Computed values

Sr2Zn3Al2 [C2/m]
functional: r2SCAN
L* (CIELAB colour): 83
CIELAB a*: -1
CIELAB b*: 1
C*: 1

CaEu2TaO6 [P21/c], 151Eu Mössbauer spectrum
functional: r2SCAN
Eu isomer shift relative to EuF3: -5.9 mm/s

ZnIn2Se3S [P1]
functional: r2SCAN+rVV10
compression modulus: 39 GPa

FrPaO3 [Pm-3m]
functional: r2SCAN
formation energy from the elements: -3.21 eV atom⁻¹